DFT results

monoclinic NbSeS₄ (space group C2/c, monoclinic) was studied in rVV10 (remark: doubtful: the cell and its end members may not have kept one structure), where its ΔE_mix vs. C2 SeS₂ and C2 NbS₂ equals 101.7 meV per atom.